Simulation summary

aqueous cleavage of the Si-Si bond of SiF-Si at a corner of a ten-atom cage cut from silicon and capped with H, as on a (111) face (a cluster model of silicon) by HF, extra explicit waters: 3, etchant: 1 M, mechanism: associative by ωB97M-V/SMD//B3LYP-D4 (remark: this method missed its lab check; no saddle was found, so a constrained structure stands in for it) -> Gibbs energy of the second transition state relative to the separated reactants (Si-Si breaks, 25 °C) 91.7 kJ/mol
Be–Ti pair (neutral atoms, isolated), lowest unrestricted SCF solution located by scalar-relativistic Hartree-Fock (remark: unlike r2SCAN's) -> net number of unpaired spins (0.1 Å apart) 4, net number of unpaired spins (0.15 Å apart) 0.00, net number of unpaired spins (0.2 Å apart) 0.00, net number of unpaired spins (0.25 Å apart) 0.00, net number of unpaired spins (1.4 Å apart) 4, net number of unpaired spins (1.8 Å apart) 6
argutite (GeO2), defect pair of an oxygen vacancy and an aluminum-for-germanium substitution, charge -1, atom: Al with 5 O at 1.78 to 1.86 Å, part of the defect by PBEsol ΔSCF on r²SCAN geometries (remark: such values missed their lab check, which had only other elements) -> core-level Al 2p binding-energy shift (relative to Al on Ge's site at charge -1) 0.24 eV
gaseous RuO2, 10 Pa partial pressure, N2 buffer gas at 100 Pa by unimolecular rate theory on CCSD(T)//PBE0-D3(BJ) (remark: the same calculation in ωB97M-V missed its lab check on main-group rates; the fastest channel needs a change of spin, so may be far slower; a large T1 diagnostic; spin-orbit coupling is treated only roughly) -> log10 of an upper bound on the total one-step unimolecular decomposition rate in s⁻¹ (100 °C) -64.1, log10 of an upper bound on the total one-step unimolecular decomposition rate in s⁻¹ (200 °C) -48.5, log10 of an upper bound on the total one-step unimolecular decomposition rate in s⁻¹ (300 °C) -38.4, log10 of an upper bound on the total one-step unimolecular decomposition rate in s⁻¹ (400 °C) -31.3
(31-41) twin boundary of HCP Re by PBEsol + SOC + Landauer transport (remark: the same calculation in r2SCAN missed its lab check) -> specific resistance 1.93 fΩ m², mean electron reflection probability 64.8 %, Landauer conductance per area 0.3362 ×10¹⁵ S/m²
gaseous SnOF⁺, singlet, cation of: fluorooxotin by PBE0-D3(BJ)//ωB97X-D3(BJ) (remark: a ground state's spin is unsure) -> electronic energy of the triplet relative to the singlet 0.13 eV
one H substituting for O in amorphous InGaZnO4, mean over 5 sites with 3 In and 1 Zn nearby by HSE (remark: a learned potential made the glass; not checked against measurements; leaves out levels buried in the valence band; some of its traps are shallow in r2SCAN, and may ionise in a larger cell) -> filled Kohn-Sham defect level relative to the conduction band minimum (charge -1) -0.55 eV
hydrogenated amorphous silicon carbonitride (a-SiCN:H, 39 at.% H, Si36N22C28H54 cell), one H2O molecule by r²SCAN on r²SCAN+rVV10 geometries (remark: not checked against measurements; the glass is a bond-switching model; for the intact gas, which may also react with the glass) -> solution energy at the lowest site (from the free gas, negative if bound, median over 5 cells) -0.41 eV
4H-SiC, lithium-for-carbon substitution, 2a site, CN = 4 (Si), d_avg = 1.89 Å by DD-RSH-CAM (remark: a charge may not be stable) -> emission width at 300 K (electron capture at charge +2) 0.46 eV
Zn(C2H5)F* dissociation into ZnF* and C2H5* on W(110) by harmonic transition-state theory on rev-vdW-DF2 (remark: this method missed its lab check on barriers; an adsorbate has partly split; no saddle, as the path falls straight to the products; further bonds break past the saddle) -> log10 of the forward rate constant in s⁻¹ (200 °C) 12.2, log10 of the forward rate constant in s⁻¹ (300 °C) 12.0, log10 of the forward rate constant in s⁻¹ (400 °C) 11.8
the gas-phase dissociative electron attachment e⁻ + TeOF3 → TeOF2⁻ + F by r²SCAN-D4//ωB97X-D3(BJ) (remark: not checked against measurements) -> thermochemical threshold energy at 0 K -0.03 eV
gas-phase reaction HfMeCl3 → HfMeCl2 + Cl by a collision-limit estimate on r²SCAN-D4//PBE0-D3(BJ) (remark: not checked against measurements) -> log10 of an upper bound on the high-pressure rate constant in s⁻¹ (200 °C) -40.0, log10 of an upper bound on the high-pressure rate constant in s⁻¹ (300 °C) -29.9, log10 of an upper bound on the high-pressure rate constant in s⁻¹ (400 °C) -22.9
amorphous In-Ga-Zn-O (In:Ga:Zn = 4:1:1), In atom (bonded to 6 O at 2.06 to 2.34 Å), sample 3, generated by quenching, no defect introduced by r²SCAN (remark: such values missed their lab check, which had only other elements; a learned potential made the glass) -> quadrupole coupling C_Q of ¹¹⁵In 270 MHz, field-gradient asymmetry η 0.37
Au (space group Fm-3m), free-standing 1.43 nm thick (111) film, 6 atomic layers, 300 K, current along [10-1], by projection on atomic spheres by r²SCAN -> share of the ballistic conductance (layer 1 from the top) 17.7 %, share of the ballistic conductance (layer 2 from the top) 16.1 %, share of the ballistic conductance (layer 3 from the top) 16.3 %
Ne–Sb pair (neutral atoms, isolated), lowest state found, referenced to the free atoms by scalar-relativistic LDA (remark: not checked against measurements) -> interaction energy (1.1 Å apart) 54.46 eV, interaction energy (1.2 Å apart) 34.20 eV, interaction energy (1.3 Å apart) 21.79 eV, interaction energy (1.4 Å apart) 14.14 eV, interaction energy (1.5 Å apart) 9.375 eV, interaction energy (1.6 Å apart) 6.377 eV
gaseous WHF4, name: tetrafluorohydridotungsten by ωB97M-V//ωB97X-D3(BJ) -> W 5d share of the extra electron's orbital in the relaxed anion 78 %, F 2p share of the extra electron's orbital in the relaxed anion 18 %, root-mean-square radius of the extra electron's orbital in the relaxed anion 1.3 Å
alpha-quartz SiO2 (space group P3221), F on O's site next to F on O's site, in its lowest form at each charge by DD-r²SCAN (remark: the pair may not be bound; its two charges lie on unlike sites or axes; not checked against measurements) -> transition level above valence band (+2/0) 5.19 eV, pressure coefficient of the transition level's height above the valence band (+2/0) 72 meV/GPa, pressure coefficient of the transition level's depth below the conduction band (+2/0) 57 meV/GPa
the reaction CHCHCHCHCHCHO* → CHCHCHCHCHCO* + H* on Rh(111) by rev-vdW-DF2 -> C-H distance in the transition state (breaking bond) 1.49 Å, magnitude of the transition state's imaginary frequency (rigid slab) 655 cm-1, net Bader charge on the adsorbate in the transition state -0.69 e, zero-point correction to the forward barrier -0.21 eV
ordered InAs0.25P0.75 (space group #215), boron-for-phosphorus substitution, alloy with ordered site occupancies, growth conditions best suited to forming the defect, μ_B − μ_B(elemental) = -0.28 eV, μ_P − μ_P(elemental) = -0.7 eV by r²SCAN+rVV10 with HSE06 band edges (remark: not converged with the cell's size; not checked against measurements) -> formation energy with Fermi level at valence band top (charge 0) 3.41 eV
gas-phase dissociative electron attachment e⁻ + Bi(OMe)3 → Bi(OMe)2⁻ + OCH3 by ωB97M-V//ωB97X-D3(BJ) (remark: not checked against measurements) -> thermochemical threshold energy at 0 K 1.17 eV
clean Cu(111) surface, reaction RuO4 → RuO4* (between the inhibitors) at a full inhibitor layer of trichloro(propyl)silane (bound by Si(nPr)Cl3 → SiC3H7Cl2* + Cl*; 2.0 per nm²), supercell area of 1.48 nm² by r²SCAN+rVV10 (remark: not checked against measurements; the inhibitors move aside, over an unknown barrier) -> reaction energy (from the separated reactants to the adsorbed products) -3.85 eV
C54-TiSi2, a < b < c by LAK (remark: not checked against measurements) -> Fermi surface area summed over both spins 25.4 Å⁻², mean Fermi velocity 7.27 ×10⁵ m/s, density of states at the Fermi level 0.343 states/(eV atom)
hydroxylated (-111) surface of monoclinic ZrO2, with 4.5 bridging OH groups per nm², reaction O-H* + MoCp2H2 → O-MoH(C5H5)2* + H2 (MoCp2H2 = bis(cyclopentadienyl)dihydridomolybdenum), supercell area of 1.33 nm² by r²SCAN+rVV10 (remark: this method missed its lab check on barriers; includes a rearrangement of the surface) -> activation barrier (from the adsorbed state) 2.04 eV
Ir, migration of the Re(Ir)–V(Ir) pair, path: the lowest for long-range travel by RPBE -> migration barrier 3.19 eV
(100) face of Si0.5Ge0.5 with a dimer reconstruction of 2×1 periodicity and one chemisorbed chlorine per dimer atom, recoil ejection of GeCl from the surface, kick along the outward normal to the group GeCl as a whole, which has 2 Ge-Ge and 1 Ge-Si bonds to the surface and whose Ge lies 2.05 Å below the highest atom, 1.22 nm² cell at 0 K, one trajectory after a recoil of 7.011 eV by r²SCAN molecular dynamics -> largest displacement in the slab (as the GeCl comes clear) 1.32 Å
O-site vacancy in amorphous quaternary In–Ga–Zn–O, In:Ga:Zn = 1:3:2, 168-atom supercell, sample 3 by HISS + transition-state theory with r²SCAN prefactors (remark: a learned potential made the glass; not checked against measurements) -> log10 of the defect's diffusivity in cm²/s (at 100 °C, Fermi level at the conduction band minimum, with trapping at charge 0) -31.9, log10 of the defect's diffusivity in cm²/s (at 200 °C, Fermi level at the conduction band minimum, with trapping at charge 0) -25.2, log10 of the defect's diffusivity in cm²/s (at 300 °C, Fermi level at the conduction band minimum, with trapping at charge 0) -21.0, log10 of the defect's diffusivity in cm²/s (at 400 °C, Fermi level at the conduction band minimum, with trapping at charge 0) -17.9
pristine CoSi2(111) terminated by a complete Si–Co–Si triple layer, C atom (bonded to H and 2 C; one of 5 alike) of intact adsorbed aniline, 0.91 nm⁻² coverage by PBEsol ΔSCF on r²SCAN+rVV10 geometries (remark: its lab check passed, but had no case like this) -> core-level C 1s binding energy (from the Fermi level, calibrated to one measured line) 284.50 eV
gas-phase dissociative ionization e⁻ + MeOCH2CH2OMe → CH3OCH2CH2⁺ (rearranged) + OCH3 + 2 e⁻, parent molecule: 1,2-dimethoxyethane by PBE0-D3(BJ)//ωB97X-D3(BJ) -> thermochemical threshold energy at 0 K 9.37 eV
clean Mo(110) surface, surface Mo atom (bonded to 10 Mo, and to C of the adsorbate; 0.2 Å above the adsorbate-free surface's top heavy atom) beside reacted thiophene (rearranged), 0.89 nm⁻² coverage by r²SCAN on r²SCAN+rVV10 geometries (remark: other products may be lower) -> Bader charge of Mo (ground state) 0.28 e, Bader charge of Mo (with the core hole, counting its charge) -0.17 e
reaction NH3* + Cl* → NH2* + HCl* on Al-terminated Al3Ta(110) by harmonic transition-state theory on optB88-vdW//rev-vdW-DF2 (remark: the same calculation in rev-vdW-DF2 missed its lab check on barriers) -> log10 of the backward rate constant in s⁻¹ (300 °C, per site at unit coverages) 9.0
the gas-phase dissociation SiCl2(NMe2)2⁺ → SiCl2(NMe2) + NMe2⁺ by ωB97M-V//ωB97X-D3(BJ) (remark: not checked against measurements; a ground state's spin is unsure; the ion is taken intact, though it has a lower isomer) -> dissociation energy at 0 K 4.98 eV
amorphous indium-zinc oxide (1:3 In:Zn), Zn atom (bonded to 4 O; 2.81 Å from the defect) at an O vacancy holding two H (charge +2; as one H on metal and a hydroxyl; the missing O was bonded to 2 In and 2 Zn; nearest metals Zn at 1.8 Å, Zn at 2.3 Å, In at 2.5 Å, In at 2.6 Å and Zn at 2.8 Å) by LAK on r²SCAN geometries (remark: such values missed their lab check; a learned potential made the glass) -> quadrupole coupling C_Q of ⁶⁷Zn 19.8 MHz